First-principles data

CdSnZnO3 in P4mm, no. 99 by LDA → N(E) within ~0.4 eV of E_F 0.139 states/eV per atom